DFT results

With r2SCAN, we obtain for MoSc3B7 (Cmcm) a states at the Fermi level of 0.14 per eV per atom.
With r2SCAN, we obtain for ZnCuNiCa (R3m) a states at the Fermi level of 0.48 per eV per atom.
With r2SCAN, we obtain for Al3CuY2 (P63/mmc) a states at the Fermi level of 0.50 per eV per atom.
Calculations on BiIn6 (R-3) with r2SCAN yield a states at the Fermi level of 0.46 per eV per atom.
Calculations on Ir5RhTi2 (Pbam) with r2SCAN yield a states at the Fermi level of 0.72 per eV per atom.
Calculations on Au2KRbTe2 (P-3m1) with r2SCAN+rVV10 yield a states at the Fermi level of 0.020 per eV per atom.
Calculations on In2RhEu (Cmcm) with r2SCAN yield a states at the Fermi level of 0.71 per eV per atom.
With r2SCAN, we obtain for In5Rh6Zr (Cmmm) a states at the Fermi level of 0.30 per eV per atom.
With r2SCAN, we obtain for Rh2Sc3Y4 (C2/m) a states at the Fermi level of 0.85 per eV per atom.
Calculations on VNb14Ta (P4/mmm) with r2SCAN yield a states at the Fermi level of 1.18 per eV per atom.
Calculations on Nb3Fe4B7 (Cmcm) with r2SCAN yield a states at the Fermi level of 0.31 per eV per atom.
With r2SCAN, we obtain for Nb3ScCa4N8 (R-3m) a states at the Fermi level of 0.22 per eV per atom.